DFT results

initially bare monoclinic HfO2(-111), then modified (O replaced by 2 Br: 3.1 per nm²), recoil ejection of Hf from the surface, kick along the outward normal to the Hf atom, which has 5 Hf-O and 2 Hf-Br bonds to the surface and lies 2.43 Å below the highest atom, 1.31 nm² cell at 0 K, one trajectory after a recoil of 18.24 eV, the departing fragment being the kicked atoms with any ligands that hung on them, less any that have broken away
functional: r2SCAN molecular dynamics
remark: may be off, as the trajectory didn't conserve energy well
magnetization inside the outgoing fragment's atomic spheres at 172.72 fs: 0.00 Bohr magnetons
magnetization inside the outgoing fragment's atomic spheres at 271.72 fs: 0.00 Bohr magnetons
magnetization inside the outgoing fragment's atomic spheres at 316.24 fs: 0.00 Bohr magnetons
magnetization inside the outgoing fragment's atomic spheres at 365.6 fs: 0.00 Bohr magnetons

H-capped Si0.5Ge0.5(100)-(2×1) surface (one H per dimer atom) to which 6.5 O per nm² have been added, recoil ejection of SiH from the surface, kick along the outward normal to the group SiH as a whole, which has 3 Si-O bonds to the surface and whose Si lies 1.21 Å below the highest atom, 1.22 nm² cell at 0 K, one trajectory after a recoil of 19.42 eV, the departing fragment being the kicked atoms with any ligands that hung on them, less any that have broken away
functional: r2SCAN molecular dynamics
magnetization inside the outgoing fragment's atomic spheres at 4.81 fs: 0.00 Bohr magnetons
magnetization inside the outgoing fragment's atomic spheres at 9.77 fs: 0.00 Bohr magnetons
magnetization inside the outgoing fragment's atomic spheres at 16.8 fs: 0.22 Bohr magnetons
magnetization inside the outgoing fragment's atomic spheres at 25.07 fs: 0.32 Bohr magnetons
magnetization inside the outgoing fragment's atomic spheres at 47.26 fs: 0.30 Bohr magnetons

initially bare Cu(111), then modified (added N: 6.1 per nm²), recoil ejection of CuN from the surface, kick along the outward normal to the group CuN as a whole with ligands that it shared with its neighbours, which has 5 Cu-Cu, 1 Cu-N and 3 N-Cu bonds to the surface and whose Cu is outermost, 0.66 nm² cell at 0 K, one trajectory after a recoil of 8.445 eV, the departing fragment being the kicked atoms with any ligands that hung on them, less any that have broken away
functional: r2SCAN molecular dynamics
magnetization inside the outgoing fragment's atomic spheres at 12.96 fs: 0.00 Bohr magnetons
magnetization inside the outgoing fragment's atomic spheres at 25.81 fs: 0.00 Bohr magnetons
magnetization inside the outgoing fragment's atomic spheres at 40.36 fs: 0.46 Bohr magnetons
magnetization inside the outgoing fragment's atomic spheres at 65.44 fs: 0.00 Bohr magnetons
magnetization inside the outgoing fragment's atomic spheres at 96.31 fs: 0.12 Bohr magnetons
magnetization inside the outgoing fragment's atomic spheres at 135.61 fs: 0.08 Bohr magnetons